Simulation summary

[HSE] interfacial Na_i in Si0.75Ge0.25/Si(001), impurity sheet density 1.69×10¹⁴ cm⁻² (remark: the alloy is an ordered stand-in): E_rel of an interstitial in bulk Si vs. the main interface site = 0.16 eV, interstitial site energy at the interface, referenced to the main interface site = 0.00 eV, interstitial energy in the Si0.75Ge0.25 interior with respect to the main interface site = -0.02 eV